First-principles data

α-quartz SiO2 (P3221), C on Si's site next to Zr on Si's site, charge 0, C1 symmetry, local vibrational mode: the 2nd highest of 5, mainly a stretch of O-C, in a phonon gap / DFT-r2SCAN (remark: its lab check passed, but had no case like this; the structure may be metastable in r2SCAN) / harmonic vibrational wavenumber 1021 cm⁻¹ / ω_harm (¹²C → ¹³C at the defect's C) 1004 cm⁻¹
β-Si₃N₄(0001) (NH₂: 6.0 nm⁻², NH: 6.0 nm⁻²), band of the Si-N stretch of NH2 bonded to Si (mixed with the motion of the slab's own bonds; one mode per cell) at the reacting site after the step N-H* + SiMe3(NMe2) → N-SiMe2(NMe2)* + CH4, lateral cell size 1.5 nm² / r2SCAN+rVV10 (remark: such values missed their lab check in r2SCAN+rVV10; the product may have lower forms) / ω_harm 858 cm⁻¹